Relaxed structures from a DFT study of these cases, among others:
- the reaction 1/2 O2(g) → O(surface) on diamond(100)-(2×1), with one H on each dimer atom, after adsorbing 1.0 O per nm²
- the reaction O(g) → O(surface) on diamond(100)-(2×1), with one H on each dimer atom, after adsorbing 1.0 O per nm²
- the reaction H2O(g) → O(surface) + H2(g) on diamond(100)-(2×1), with one H on each dimer atom, after adsorbing 1.0 O per nm²
- the removal of one surface atom as CH(g) on diamond(100)-(2×1), with one H on each dimer atom, after adsorbing 1.0 O per nm²
- the removal of one surface atom as CO(g) on diamond(100)-(2×1), with one H on each dimer atom, after adsorbing 1.0 O per nm²
- the reaction 1/2 O2(g) → O(surface) on diamond(100)-(2×1), with one H on each dimer atom, after adsorbing 2.0 O per nm²
- the reaction O(g) → O(surface) on diamond(100)-(2×1), with one H on each dimer atom, after adsorbing 2.0 O per nm²
- the reaction H2O(g) → O(surface) + H2(g) on diamond(100)-(2×1), with one H on each dimer atom, after adsorbing 2.0 O per nm²

They can include metastable forms and reference structures, such as a clean host or a free molecule. Learned potentials proposed many of the starting structures, and made any amorphous part.

The surface at one coverage (C128H32O), relaxed in r2SCAN+rVV10 with the first 64 atoms held:
161
Lattice="10.0616 0 0 0 10.0616 0 0 0 28" pbc="T T F"
H 0 0.053 2.001
H 2.515 0.054 2
H 5.031 0.055 2
H 7.546 0.054 2
H 0 2.539 2.028
H 2.516 2.54 2.028
H 5.031 2.541 2.029
H 7.546 2.54 2.028
H 0 5.085 2
H 2.516 5.085 2
H 5.031 5.085 2.001
H 7.546 5.085 2
H 0 7.57 2.028
H 2.517 7.57 2.029
H 5.031 7.57 2.028
H 7.544 7.57 2.029
C 0 0.473 3.012
C 2.515 0.473 3.011
C 5.031 0.474 3.012
C 7.546 0.473 3.011
C 0 2.096 3.029
C 2.515 2.097 3.029
C 5.031 2.097 3.03
C 7.546 2.097 3.029
C 0 5.504 3.012
C 2.515 5.504 3.012
C 5.031 5.504 3.012
C 7.546 5.504 3.012
C 0 7.127 3.03
C 2.516 7.127 3.03
C 5.031 7.127 3.029
C 7.546 7.127 3.03
C 1.258 0.11 3.818
C 3.773 0.11 3.818
C 6.288 0.11 3.818
C 8.804 0.11 3.818
C 1.258 2.446 3.843
C 3.773 2.446 3.844
C 6.289 2.446 3.844
C 8.804 2.446 3.843
C 1.258 5.141 3.818
C 3.773 5.141 3.819
C 6.288 5.141 3.819
C 8.804 5.141 3.818
C 1.258 7.477 3.843
C 3.774 7.477 3.843
C 6.288 7.477 3.843
C 8.804 7.477 3.843
C 1.258 3.808 4.638
C 3.773 3.808 4.638
C 6.289 3.808 4.638
C 8.804 3.808 4.638
C 1.258 8.839 4.638
C 3.773 8.839 4.638
C 6.288 8.839 4.638
C 8.804 8.839 4.638
C 1.258 1.258 4.823
C 3.773 1.258 4.823
C 6.288 1.258 4.823
C 8.804 1.258 4.823
C 1.258 6.289 4.823
C 3.773 6.289 4.824
C 6.288 6.289 4.824
C 8.804 6.289 4.823
C 2.515 3.808 5.559
C 5.034 3.808 5.56
C 7.546 3.809 5.563
C 10.059 3.808 5.559
C 0.004 8.838 5.568
C 2.516 8.839 5.565
C 5.027 8.838 5.568
C 7.546 8.839 5.563
C 2.515 1.262 5.671
C 5.033 1.262 5.671
C 7.546 1.261 5.675
C 10.059 1.262 5.671
C 0.003 6.294 5.679
C 2.515 6.292 5.677
C 5.028 6.293 5.68
C 7.546 6.292 5.676
C 2.515 2.555 6.453
C 5.033 2.555 6.453
C 7.546 2.555 6.456
C 10.059 2.555 6.453
C 0.01 7.586 6.474
C 2.515 7.585 6.469
C 5.021 7.585 6.475
C 7.546 7.586 6.458
C 2.515 0.011 6.562
C 5.034 0.012 6.563
C 7.546 0.008 6.569
C 10.058 0.012 6.562
C 2.515 5.034 6.561
C 5.035 5.034 6.562
C 7.546 5.039 6.569
C 10.058 5.034 6.562
C 1.255 2.558 7.302
C 3.776 2.558 7.302
C 6.289 2.558 7.307
C 8.803 2.558 7.307
C 1.288 7.587 7.346
C 3.742 7.587 7.346
C 6.286 7.589 7.313
C 8.806 7.589 7.313
C 1.247 0.018 7.478
C 3.784 0.018 7.478
C 6.289 0.009 7.494
C 8.803 0.009 7.493
C 1.246 5.028 7.477
C 3.784 5.028 7.477
C 6.289 5.039 7.494
C 8.803 5.039 7.493
C 1.254 1.373 8.28
C 3.777 1.373 8.281
C 6.289 1.371 8.288
C 8.803 1.371 8.288
C 1.254 3.704 8.304
C 3.777 3.704 8.305
C 6.289 3.706 8.312
C 8.803 3.706 8.312
C 1.258 6.365 8.295
C 3.773 6.365 8.295
C 6.287 6.4 8.292
C 8.805 6.4 8.292
C 6.287 8.738 8.316
C 8.805 8.738 8.316
C 1.258 8.774 8.32
C 3.773 8.774 8.32
C 0 1.721 9.099
C 2.515 1.732 9.087
C 5.031 1.721 9.099
C 7.546 1.721 9.102
C 0 3.343 9.116
C 2.515 3.333 9.104
C 5.031 3.343 9.116
C 7.546 3.343 9.119
C 0.002 6.749 9.108
C 5.029 6.749 9.108
C 7.546 6.752 9.105
C 0.002 8.377 9.125
C 5.029 8.377 9.125
C 7.546 8.375 9.122
C 2.515 6.403 9.17
C 2.515 8.726 9.193
H 2.515 5.574 9.874
H 2.515 9.542 9.913
O 2.515 7.556 10.001
H 0.003 1.28 10.101
H 2.515 1.333 10.103
H 5.028 1.281 10.101
H 7.546 1.282 10.104
H 2.515 3.712 10.128
H 0.003 3.762 10.128
H 5.027 3.762 10.128
H 7.546 3.762 10.13
H 5.035 6.328 10.117
H 7.546 6.314 10.108
H 10.058 6.328 10.117
H 5.034 8.777 10.143
H 7.546 8.791 10.134
H 10.058 8.777 10.143

The surface at one coverage (C128H32O2), relaxed in r2SCAN+rVV10 with the first 64 atoms held:
162
Lattice="10.0616 0 0 0 10.0616 0 0 0 28" pbc="T T F"
H 0 0.053 2.001
H 2.515 0.054 2
H 5.031 0.055 2
H 7.546 0.054 2
H 0 2.539 2.028
H 2.516 2.54 2.028
H 5.031 2.541 2.029
H 7.546 2.54 2.028
H 0 5.085 2
H 2.516 5.085 2
H 5.031 5.085 2.001
H 7.546 5.085 2
H 0 7.57 2.028
H 2.517 7.57 2.029
H 5.031 7.57 2.028
H 7.544 7.57 2.029
C 0 0.473 3.012
C 2.515 0.473 3.011
C 5.031 0.474 3.012
C 7.546 0.473 3.011
C 0 2.096 3.029
C 2.515 2.097 3.029
C 5.031 2.097 3.03
C 7.546 2.097 3.029
C 0 5.504 3.012
C 2.515 5.504 3.012
C 5.031 5.504 3.012
C 7.546 5.504 3.012
C 0 7.127 3.03
C 2.516 7.127 3.03
C 5.031 7.127 3.029
C 7.546 7.127 3.03
C 1.258 0.11 3.818
C 3.773 0.11 3.818
C 6.288 0.11 3.818
C 8.804 0.11 3.818
C 1.258 2.446 3.843
C 3.773 2.446 3.844
C 6.289 2.446 3.844
C 8.804 2.446 3.843
C 1.258 5.141 3.818
C 3.773 5.141 3.819
C 6.288 5.141 3.819
C 8.804 5.141 3.818
C 1.258 7.477 3.843
C 3.774 7.477 3.843
C 6.288 7.477 3.843
C 8.804 7.477 3.843
C 1.258 3.808 4.638
C 3.773 3.808 4.638
C 6.289 3.808 4.638
C 8.804 3.808 4.638
C 1.258 8.839 4.638
C 3.773 8.839 4.638
C 6.288 8.839 4.638
C 8.804 8.839 4.638
C 1.258 1.258 4.823
C 3.773 1.258 4.823
C 6.288 1.258 4.823
C 8.804 1.258 4.823
C 1.258 6.289 4.823
C 3.773 6.289 4.824
C 6.288 6.289 4.824
C 8.804 6.289 4.823
C 0 3.808 5.565
C 2.512 3.807 5.568
C 5.03 3.809 5.565
C 7.55 3.807 5.568
C 0 8.838 5.559
C 2.518 8.838 5.559
C 5.031 8.839 5.562
C 7.544 8.838 5.559
C 0 1.261 5.676
C 2.513 1.262 5.679
C 5.03 1.262 5.676
C 7.549 1.262 5.679
C 0 6.293 5.671
C 2.518 6.293 5.671
C 5.031 6.291 5.676
C 7.544 6.292 5.672
C 0 2.554 6.469
C 2.505 2.555 6.474
C 5.03 2.556 6.46
C 7.556 2.554 6.475
C 0 7.586 6.453
C 2.518 7.586 6.453
C 5.031 7.586 6.456
C 7.544 7.586 6.453
C 0 0.003 6.559
C 2.519 0.002 6.56
C 5.032 0.008 6.568
C 7.543 0.003 6.562
C 0 5.043 6.561
C 2.519 5.043 6.563
C 5.03 5.038 6.571
C 7.542 5.042 6.563
C 1.229 2.556 7.345
C 3.769 2.558 7.316
C 6.291 2.558 7.314
C 8.835 2.556 7.346
C 1.26 7.588 7.301
C 3.774 7.589 7.306
C 6.288 7.588 7.307
C 8.801 7.588 7.302
C 3.776 0.006 7.491
C 6.288 0.007 7.493
C 3.773 5.041 7.497
C 6.287 5.039 7.495
C 8.793 5.05 7.477
C 1.27 5.051 7.477
C 1.268 10.056 7.474
C 8.793 10.058 7.477
C 1.259 1.328 8.293
C 8.805 1.334 8.297
C 3.773 1.365 8.29
C 6.29 1.369 8.292
C 1.257 3.744 8.316
C 3.773 3.708 8.323
C 6.288 3.706 8.317
C 8.803 3.743 8.318
C 1.263 6.405 8.281
C 3.773 6.404 8.289
C 6.287 6.401 8.289
C 8.8 6.404 8.281
C 1.262 8.735 8.303
C 3.774 8.738 8.31
C 6.288 8.737 8.312
C 8.8 8.734 8.305
C 2.514 1.707 9.098
C 5.031 1.719 9.106
C 7.548 1.719 9.109
C 2.515 3.339 9.134
C 5.032 3.341 9.128
C 7.548 3.346 9.126
C 0.001 6.763 9.087
C 2.516 6.757 9.102
C 5.03 6.752 9.103
C 7.546 6.752 9.1
C 0.001 8.364 9.103
C 2.516 8.375 9.114
C 5.031 8.374 9.119
C 7.546 8.374 9.117
C 0.003 1.369 9.169
C -0.001 3.7 9.187
H 0.002 0.542 9.876
H 10.056 4.519 9.903
O 0.01 2.528 10.002
H 2.525 1.305 10.117
H 5.029 1.281 10.109
H 7.541 1.296 10.118
H 7.542 3.747 10.143
H 5.029 3.753 10.138
H 2.514 6.307 10.096
H 5.026 6.311 10.104
H 7.549 6.312 10.102
H 0.004 6.365 10.104
H 0.001 8.742 10.128
H 2.513 8.797 10.125
H 5.03 8.793 10.13
H 7.549 8.793 10.128
O 2.563 3.865 10.444
H 1.829 3.452 10.917

The surface at one coverage (C128H32O8), relaxed in r2SCAN+rVV10 with the first 64 atoms held:
168
Lattice="10.0616 0 0 0 10.0616 0 0 0 28" pbc="T T F"
H 0 0.053 2.001
H 2.515 0.054 2
H 5.031 0.055 2
H 7.546 0.054 2
H 0 2.539 2.028
H 2.516 2.54 2.028
H 5.031 2.541 2.029
H 7.546 2.54 2.028
H 0 5.085 2
H 2.516 5.085 2
H 5.031 5.085 2.001
H 7.546 5.085 2
H 0 7.57 2.028
H 2.517 7.57 2.029
H 5.031 7.57 2.028
H 7.544 7.57 2.029
C 0 0.473 3.012
C 2.515 0.473 3.011
C 5.031 0.474 3.012
C 7.546 0.473 3.011
C 0 2.096 3.029
C 2.515 2.097 3.029
C 5.031 2.097 3.03
C 7.546 2.097 3.029
C 0 5.504 3.012
C 2.515 5.504 3.012
C 5.031 5.504 3.012
C 7.546 5.504 3.012
C 0 7.127 3.03
C 2.516 7.127 3.03
C 5.031 7.127 3.029
C 7.546 7.127 3.03
C 1.258 0.11 3.818
C 3.773 0.11 3.818
C 6.288 0.11 3.818
C 8.804 0.11 3.818
C 1.258 2.446 3.843
C 3.773 2.446 3.844
C 6.289 2.446 3.844
C 8.804 2.446 3.843
C 1.258 5.141 3.818
C 3.773 5.141 3.819
C 6.288 5.141 3.819
C 8.804 5.141 3.818
C 1.258 7.477 3.843
C 3.774 7.477 3.843
C 6.288 7.477 3.843
C 8.804 7.477 3.843
C 1.258 3.808 4.638
C 3.773 3.808 4.638
C 6.289 3.808 4.638
C 8.804 3.808 4.638
C 1.258 8.839 4.638
C 3.773 8.839 4.638
C 6.288 8.839 4.638
C 8.804 8.839 4.638
C 1.258 1.258 4.823
C 3.773 1.258 4.823
C 6.288 1.258 4.823
C 8.804 1.258 4.823
C 1.258 6.289 4.823
C 3.773 6.289 4.824
C 6.288 6.289 4.824
C 8.804 6.289 4.823
C 0.001 3.808 5.563
C 2.516 3.809 5.564
C 5.03 3.809 5.562
C 7.546 3.808 5.562
C -0.001 8.84 5.562
C 2.516 8.839 5.562
C 5.032 8.839 5.563
C 7.546 8.839 5.564
C 0 1.261 5.674
C 2.517 1.261 5.676
C 5.03 1.26 5.675
C 7.545 1.261 5.675
C -0.001 6.291 5.675
C 2.515 6.292 5.675
C 5.031 6.292 5.675
C 7.547 6.292 5.676
C 0 2.556 6.456
C 2.516 2.557 6.46
C 5.031 2.556 6.456
C 7.546 2.556 6.457
C 0 7.587 6.456
C 2.515 7.587 6.457
C 5.031 7.587 6.456
C 7.547 7.588 6.46
C -0.001 0.008 6.566
C 2.517 0.007 6.567
C 5.031 0.007 6.569
C 7.545 0.007 6.568
C 0.001 5.038 6.569
C 2.514 5.038 6.569
C 5.03 5.039 6.567
C 7.548 5.038 6.567
C 1.257 2.556 7.31
C 3.777 2.558 7.314
C 6.285 2.558 7.308
C 8.805 2.556 7.307
C 1.255 7.588 7.308
C 3.774 7.587 7.307
C 6.288 7.586 7.31
C 8.807 7.589 7.314
C 1.259 0.008 7.487
C 3.776 0.004 7.495
C 6.288 0.008 7.497
C 8.8 0.012 7.492
C 1.257 5.039 7.498
C 3.769 5.043 7.492
C 6.29 5.039 7.488
C 8.807 5.035 7.495
C 1.258 1.361 8.284
C 3.772 1.363 8.292
C 6.293 1.368 8.291
C 8.801 1.368 8.285
C 1.256 3.706 8.32
C 3.773 3.716 8.315
C 6.294 3.712 8.305
C 8.8 3.702 8.315
C 1.262 6.399 8.291
C 3.77 6.399 8.285
C 6.289 6.392 8.284
C 8.802 6.394 8.292
C 1.263 8.742 8.304
C 3.769 8.733 8.315
C 6.287 8.737 8.32
C 8.803 8.747 8.315
C 2.512 1.708 9.099
C 5.032 1.729 9.099
C 7.548 1.727 9.106
C 10.061 1.706 9.091
C 2.516 3.335 9.125
C 7.544 3.342 9.121
C 10.053 3.31 9.135
C 5.041 3.364 9.114
C 5.03 6.737 9.091
C 7.543 6.739 9.099
C 0.002 6.76 9.099
C 2.517 6.758 9.106
C 5.022 8.341 9.135
C 0.01 8.395 9.114
C 2.514 8.373 9.121
C 7.547 8.366 9.125
H 0 1.29 10.099
H 2.508 1.297 10.11
H 7.554 1.286 10.101
H 7.542 3.758 10.126
H 2.523 6.317 10.101
H 5.031 6.321 10.099
H 7.539 6.328 10.11
H 2.511 8.789 10.126
O 5.022 1.269 10.431
O 5.12 3.843 10.439
O 2.558 3.891 10.427
O 10.053 6.3 10.431
O 0.089 8.874 10.439
O 7.589 8.922 10.427
O 10.033 3.706 10.499
O 5.002 8.737 10.499
H 9.929 4.684 10.555
H 4.899 9.714 10.555
H 4.195 3.984 10.735
H 9.225 9.014 10.735
H 1.647 3.797 10.789
H 6.678 8.828 10.789
H 5.145 2.067 10.984
H 0.114 7.098 10.983

The surface at one coverage (C128H32O16), relaxed in r2SCAN+rVV10 with the first 64 atoms held:
176
Lattice="10.0616 0 0 0 10.0616 0 0 0 28" pbc="T T F"
H 0 0.053 2.001
H 2.515 0.054 2
H 5.031 0.055 2
H 7.546 0.054 2
H 0 2.539 2.028
H 2.516 2.54 2.028
H 5.031 2.541 2.029
H 7.546 2.54 2.028
H 0 5.085 2
H 2.516 5.085 2
H 5.031 5.085 2.001
H 7.546 5.085 2
H 0 7.57 2.028
H 2.517 7.57 2.029
H 5.031 7.57 2.028
H 7.544 7.57 2.029
C 0 0.473 3.012
C 2.515 0.473 3.011
C 5.031 0.474 3.012
C 7.546 0.473 3.011
C 0 2.096 3.029
C 2.515 2.097 3.029
C 5.031 2.097 3.03
C 7.546 2.097 3.029
C 0 5.504 3.012
C 2.515 5.504 3.012
C 5.031 5.504 3.012
C 7.546 5.504 3.012
C 0 7.127 3.03
C 2.516 7.127 3.03
C 5.031 7.127 3.029
C 7.546 7.127 3.03
C 1.258 0.11 3.818
C 3.773 0.11 3.818
C 6.288 0.11 3.818
C 8.804 0.11 3.818
C 1.258 2.446 3.843
C 3.773 2.446 3.844
C 6.289 2.446 3.844
C 8.804 2.446 3.843
C 1.258 5.141 3.818
C 3.773 5.141 3.819
C 6.288 5.141 3.819
C 8.804 5.141 3.818
C 1.258 7.477 3.843
C 3.774 7.477 3.843
C 6.288 7.477 3.843
C 8.804 7.477 3.843
C 1.258 3.808 4.638
C 3.773 3.808 4.638
C 6.289 3.808 4.638
C 8.804 3.808 4.638
C 1.258 8.839 4.638
C 3.773 8.839 4.638
C 6.288 8.839 4.638
C 8.804 8.839 4.638
C 1.258 1.258 4.823
C 3.773 1.258 4.823
C 6.288 1.258 4.823
C 8.804 1.258 4.823
C 1.258 6.289 4.823
C 3.773 6.289 4.824
C 6.288 6.289 4.824
C 8.804 6.289 4.823
C 0 3.809 5.563
C 2.516 3.808 5.563
C 5.031 3.809 5.564
C 7.547 3.808 5.563
C 0 8.839 5.563
C 2.515 8.839 5.563
C 5.031 8.839 5.563
C 7.546 8.839 5.563
C 0 1.261 5.675
C 2.516 1.261 5.675
C 5.031 1.261 5.675
C 7.546 1.261 5.675
C 0 6.292 5.675
C 2.515 6.292 5.675
C 5.031 6.292 5.675
C 7.546 6.292 5.675
C 0.002 2.556 6.458
C 2.517 2.555 6.458
C 5.032 2.556 6.458
C 7.548 2.555 6.458
C 2.514 7.586 6.458
C 5.029 7.586 6.458
C 7.545 7.586 6.458
C 10.06 7.586 6.458
C 0 0.009 6.566
C 2.515 0.008 6.566
C 5.031 0.009 6.566
C 7.546 0.008 6.566
C 0 5.04 6.566
C 2.516 5.038 6.566
C 5.031 5.04 6.567
C 7.547 5.038 6.566
C 1.26 2.557 7.313
C 3.776 2.559 7.313
C 6.291 2.557 7.313
C 8.806 2.559 7.313
C 1.255 7.59 7.313
C 3.771 7.588 7.313
C 6.286 7.59 7.313
C 8.802 7.588 7.313
C 1.258 0.009 7.494
C 3.773 0.009 7.488
C 6.288 0.009 7.494
C 8.804 0.009 7.488
C 1.258 5.04 7.488
C 3.773 5.04 7.494
C 6.289 5.04 7.488
C 8.804 5.04 7.494
C 1.262 1.361 8.295
C 3.775 1.365 8.28
C 6.292 1.361 8.295
C 8.806 1.365 8.28
C 1.26 3.713 8.304
C 3.777 3.716 8.318
C 6.291 3.713 8.304
C 8.808 3.716 8.318
C 1.256 6.396 8.28
C 3.769 6.392 8.295
C 6.287 6.396 8.281
C 8.8 6.392 8.295
C 1.254 8.747 8.318
C 3.771 8.743 8.304
C 6.285 8.747 8.318
C 8.802 8.743 8.304
C 0.005 1.709 9.1
C 2.522 1.731 9.117
C 5.035 1.709 9.1
C 7.553 1.732 9.117
C 0.007 3.334 9.132
C 5.038 3.334 9.132
C 2.52 3.357 9.116
C 7.551 3.357 9.116
C 5.026 6.74 9.1
C 10.057 6.74 9.1
C 2.509 6.762 9.117
C 7.539 6.762 9.117
C 2.511 8.388 9.116
C 5.024 8.365 9.132
C 7.542 8.388 9.116
C 10.055 8.365 9.132
O 0.02 1.192 10.397
O 5.051 1.192 10.397
O 2.535 3.853 10.421
O 7.566 3.853 10.421
O 5.011 6.223 10.397
O 10.042 6.223 10.397
O 2.495 8.884 10.421
O 7.526 8.884 10.421
H 2.401 0.359 10.503
H 7.432 0.359 10.503
O 2.552 1.344 10.455
O 7.583 1.344 10.455
O 0.036 3.7 10.477
O 5.067 3.7 10.477
H 4.91 4.683 10.525
H 9.941 4.683 10.525
H 2.63 5.39 10.503
H 7.661 5.389 10.503
O 2.479 6.375 10.455
O 7.51 6.375 10.455
O 4.995 8.731 10.477
O 10.026 8.731 10.477
H 0.12 9.714 10.524
H 5.151 9.714 10.524
H 4.141 1.379 10.75
H 9.171 1.378 10.75
H 0.89 6.409 10.75
H 5.921 6.409 10.75
H 1.624 3.665 10.771
H 6.655 3.665 10.771
H 3.406 8.696 10.771
H 8.438 8.697 10.77
